DFT results

MgO<sub>2</sub>Zn (No. 166) was studied in DFT (LDA), where its electron band mass equals 0.26 m0. Au5Sn (R32) (+2% uniaxial strain along [11-20]) was studied in DFT (PBE), where its average transverse strain equals -0.804 %.